alpha-Al2O3 (space group R-3c), interstitial Ni, charge +3, spin 1/2, about Ci symmetry, nucleus: Ni with 6 O at 1.85 to 1.98 Å and 2 Al at 2.27 to 2.28 Å, part of the defect and with the most spin by HSE06 (remark: transition-metal guests' couplings missed their lab check; the orbital term is left out, and may be large) -> axial nickel-61 hyperfine coupling constant b (convention A∥ = a + 2b) -72.5 MHz